r2SCANh run on monoclinic SnTl₂F₂Br₂Cl₂ (C2/m, No. 12) finished: computed VBM–CBM gap = 3.52 eV
hybrid DFT (HSE06) run on Li4ZnN2 (R-3m), (11-20) surface, 5.4 Å film finished: computed VBM–CBM gap = 2.00 eV